Simulation summary

Task: estimate the r2SCAN+rVV10 result for AlCuP₂S₆ (No. 146).
Answer: mean phonon frequency ⟨ω⟩ for Cu atoms 131 cm^-1, mean phonon frequency ⟨ω⟩ for Al atoms 258 cm^-1, mean phonon frequency ⟨ω⟩ for P atoms 411 cm^-1 and mean phonon frequency ⟨ω⟩ for S atoms 262 cm^-1

Q: What does r2SCAN give for Au₁₅Pd (No. 187)?
A: The mean phonon frequency ⟨ω⟩ for Pd atoms is 115 cm^-1 and the mean phonon frequency ⟨ω⟩ for Au atoms is 84 cm^-1.

Q: What does r2SCAN give for Rb₂CuCr₄O₁₄·2H₂O (No. 2)?
A: The mean phonon frequency ⟨ω⟩ for Rb atoms is 71 cm^-1, the mean phonon frequency ⟨ω⟩ for Cu atoms is 193 cm^-1, the mean phonon frequency ⟨ω⟩ for Cr atoms is 431 cm^-1, the mean phonon frequency ⟨ω⟩ for O atoms is 431 cm^-1 and the mean phonon frequency ⟨ω⟩ for H atoms is 1662 cm^-1.

Task: estimate the r2SCAN+rVV10 result for Rb₂Te₂ (No. 189).
Answer: mean phonon frequency ⟨ω⟩ for Rb atoms 70 cm^-1 and mean phonon frequency ⟨ω⟩ for Te atoms 74 cm^-1

Task: estimate the r2SCAN result for BaN₄SrTi₂ (No. 99).
Answer: mean phonon frequency ⟨ω⟩ for Ba atoms 108 cm^-1, mean phonon frequency ⟨ω⟩ for Sr atoms 115 cm^-1, mean phonon frequency ⟨ω⟩ for Ti atoms 334 cm^-1 and mean phonon frequency ⟨ω⟩ for N atoms 450 cm^-1

Q: What does r2SCAN give for HoP5 (P21/m)?
A: The mean phonon frequency ⟨ω⟩ for Ho atoms is 104 cm^-1 and the mean phonon frequency ⟨ω⟩ for P atoms is 304 cm^-1.

Task: estimate the r2SCAN+rVV10 result for Al₂MnTe₄ (No. 82).
Answer: mean phonon frequency ⟨ω⟩ for Mn atoms 155 cm^-1, mean phonon frequency ⟨ω⟩ for Al atoms 279 cm^-1 and mean phonon frequency ⟨ω⟩ for Te atoms 101 cm^-1

Q: What does r2SCAN give for BiO₆SbTi (No. 163)?
A: The mean phonon frequency ⟨ω⟩ for Bi atoms is 83 cm^-1, the mean phonon frequency ⟨ω⟩ for Ti atoms is 303 cm^-1, the mean phonon frequency ⟨ω⟩ for Sb atoms is 229 cm^-1 and the mean phonon frequency ⟨ω⟩ for O atoms is 428 cm^-1.